First-principles data

Compound	Case	Theory	Remark	Result
Si(110), with one H on each top Si atom	HfCl4 adsorbed, 1.25 nm² cell	transition-state theory on optB88-vdW//r2SCAN+rVV10	not checked against measurements	log10 of the rate coefficient for molecular desorption in s⁻¹ at 150 °C 11.5; log10 of the rate coefficient for molecular desorption in s⁻¹ at 250 °C 12.4; log10 of the rate coefficient for molecular desorption in s⁻¹ at 350 °C 13.0
bare Cu(111)	(cyclopentadienyl)trimethoxohafnium adsorbed on a full inhibitor layer of acetylacetone (enol) (bound by Hacac → C5H7O2* + ½ H2; 2.7 per nm²), 1.48 nm² cell	transition-state theory on optB88-vdW//r2SCAN+rVV10	not checked against measurements; the inhibitors move aside, over an unknown barrier; with estimated vibrations	log10 of the rate coefficient for molecular desorption in s⁻¹ at 150 °C 9.9; log10 of the rate coefficient for molecular desorption in s⁻¹ at 250 °C 11.5; log10 of the rate coefficient for molecular desorption in s⁻¹ at 350 °C 12.6
clean W(110)	tris(tert-butoxy)(hydroxy)silane adsorbed on a full inhibitor layer of butanethiol (bound by BuSH → C4H9S* + ½ H2; 6.1 per nm²), simulation cell cross-section 1.48 nm²	transition-state theory on optB88-vdW//r2SCAN+rVV10	not checked against measurements; with estimated vibrations	log10 of the rate coefficient for molecular desorption in s⁻¹ at 150 °C 10.5; log10 of the rate coefficient for molecular desorption in s⁻¹ at 250 °C 12.3
Si0.5Ge0.5(100)-(2×1), with one Cl on each dimer atom	Si3H8 adsorbed, 1.22 nm² cell	transition-state theory on ωB97M-V//r2SCAN+rVV10	not checked against measurements; one random arrangement of the alloy	log10 of the rate coefficient for molecular desorption in s⁻¹ at 150 °C 12.9
amorphous SiO2 film surface with an areal OH density of 4.1/nm²	bis(N,N'-diisopropylacetamidinato)cobalt adsorbed on a full inhibitor layer of (dimethylamino)trimethylsilane (bound by SiMe3(NMe2) + H* → SiC3H9* + C2H7N; 2.8 per nm²), less one molecule per cell,, simulation cell cross-section 1.45 nm²	transition-state theory on optB88-vdW//r2SCAN+rVV10	not checked against measurements; one patch of a glass that a learned potential made; the slab has a lower form; with estimated vibrations	log10 of the rate coefficient for molecular desorption in s⁻¹ at 150 °C 6.8; log10 of the rate coefficient for molecular desorption in s⁻¹ at 250 °C 9.4; log10 of the rate coefficient for molecular desorption in s⁻¹ at 350 °C 11.0
bare Ru(0001)	bis(diethylamino)silane adsorbed on a full inhibitor layer of butanethiol (bound by BuSH → C4H9S* + ½ H2; 5.7 per nm²), less one molecule per cell,, 1.57 nm² cell	transition-state theory on optB88-vdW//r2SCAN+rVV10	not checked against measurements; with estimated vibrations	log10 of the rate coefficient for molecular desorption in s⁻¹ at 150 °C 9.4; log10 of the rate coefficient for molecular desorption in s⁻¹ at 250 °C 11.3; log10 of the rate coefficient for molecular desorption in s⁻¹ at 350 °C 12.5
Ge(100)-(2×1), with one H on each dimer atom	SiCl4 adsorbed, 1.28 nm² cell	transition-state theory on optB88-vdW//r2SCAN+rVV10	not checked against measurements	log10 of the rate coefficient for molecular desorption in s⁻¹ at 150 °C 11.9; log10 of the rate coefficient for molecular desorption in s⁻¹ at 250 °C 12.6; log10 of the rate coefficient for molecular desorption in s⁻¹ at 350 °C 13.1
clean TiN (100) facet	diethylzinc adsorbed on a full inhibitor layer of aniline (bound by aniline → C6H6N* + ½ H2; 4.5 per nm²), simulation cell cross-section 1.78 nm²	transition-state theory on optB88-vdW//r2SCAN+rVV10	not checked against measurements; with estimated vibrations	log10 of the rate coefficient for molecular desorption in s⁻¹ at 150 °C 11.6; log10 of the rate coefficient for molecular desorption in s⁻¹ at 250 °C 12.7
amorphous HfO2 with 6.7 OH per nm²	tetrakis(dimethylamido)hafnium adsorbed on a full inhibitor layer of butanoic acid (bound by nPrCOOH + OH* → C4H7O2* + H2O; 5.0 per nm²), less one molecule per cell,, 1.19 nm² cell	transition-state theory on rev-vdW-DF2//r2SCAN+rVV10	not checked against measurements; one patch of a glass that a learned potential made; with estimated vibrations	log10 of the rate coefficient for molecular desorption in s⁻¹ at 150 °C 11.9
Cu2O(100) with 5.6 bridging OH per nm² (a model of copper's native oxide), carrying the product of Mo(C6H6)2 → C12H11Mo* + H* (by C-H scission)	H2 adsorbed, simulation cell cross-section 1.43 nm²	transition-state theory on HSE06-D3(BJ)//r2SCAN+rVV10	not checked against measurements; the precursor's own reaction is doubtful	log10 of the rate coefficient for molecular desorption in s⁻¹ at 150 °C 12.7; log10 of the rate coefficient for molecular desorption in s⁻¹ at 250 °C 12.8; log10 of the rate coefficient for molecular desorption in s⁻¹ at 350 °C 12.9; log10 of the rate coefficient for molecular desorption in s⁻¹ at 450 °C 12.9
clean (010) surface of orthorhombic NiSi (Pnma, b < a and b < c)	tetrakis(dimethylamido)hafnium adsorbed on a full inhibitor layer of butanethiol (bound by BuSH → C4H9S* + H*; 4.4 per nm²), less one molecule per cell,, simulation cell cross-section 1.13 nm²	transition-state theory on optB88-vdW//r2SCAN+rVV10	not checked against measurements; crowded by its periodic images; the reference layer relaxed to a lower form; the slab has a lower form; with estimated vibrations	log10 of the rate coefficient for molecular desorption in s⁻¹ at 150 °C 10.1; log10 of the rate coefficient for molecular desorption in s⁻¹ at 250 °C 11.8; log10 of the rate coefficient for molecular desorption in s⁻¹ at 350 °C 13.0
distorted cubic TaN(100), bare	HfCl4 adsorbed on a full inhibitor layer of ethanol (bound by EtOH → C2H5O* + ½ H2; 7.8 per nm²), simulation cell cross-section 1.54 nm²	transition-state theory on optB88-vdW//r2SCAN+rVV10	not checked against measurements; its electronic state is in doubt; the ideal slab's distortion is peculiar to this cell; with estimated vibrations	log10 of the rate coefficient for molecular desorption in s⁻¹ at 150 °C 12.1; log10 of the rate coefficient for molecular desorption in s⁻¹ at 250 °C 12.9
clean Pt(111)	H2 adsorbed on a full inhibitor layer of butanethiol (bound by BuSH → C4H9S* + ½ H2; 5.4 per nm²), simulation cell cross-section 1.67 nm²	transition-state theory on rev-vdW-DF2//r2SCAN+rVV10	r2SCAN+rVV10 missed its lab check on layers' densities and losses; the reference surface relaxed to a lower form	log10 of the rate coefficient for molecular desorption in s⁻¹ at 150 °C 11.4; log10 of the rate coefficient for molecular desorption in s⁻¹ at 250 °C 11.3; log10 of the rate coefficient for molecular desorption in s⁻¹ at 350 °C 11.3; log10 of the rate coefficient for molecular desorption in s⁻¹ at 450 °C 11.2
amorphous Al2O3 with an OH density of 7.2 nm⁻², functionalized through Ru(chd)(CO)3 → Ru(chd)(CO)2* + CO, chd = cyclohexadiene	H2 adsorbed, simulation cell cross-section 1.11 nm²	transition-state theory on rev-vdW-DF2//r2SCAN+rVV10	not checked against measurements; one patch of a glass that a learned potential made; the slab has a lower form	log10 of the rate coefficient for molecular desorption in s⁻¹ at 450 °C 13.2
bare Mo(110)	tris(tert-butoxy)(hydroxy)silane adsorbed on a full inhibitor layer of butanethiol (bound by BuSH → C4H9S* + ½ H2; 5.9 per nm²), less one molecule per cell,, 1.54 nm² cell	transition-state theory on r2SCAN+rVV10	not checked against measurements; with estimated vibrations	log10 of the rate coefficient for molecular desorption in s⁻¹ at 150 °C 11.8
hydroxylated monoclinic ZrO2(-111), with 4.5 bridging OH per nm², carrying the product of Ru(dmbd)(CO)3 → Ru(dmbd)(CO)2* + CO	H2 adsorbed, 1.33 nm² cell	transition-state theory on optB88-vdW//r2SCAN+rVV10	not checked against measurements	log10 of the rate coefficient for molecular desorption in s⁻¹ at 150 °C 12.8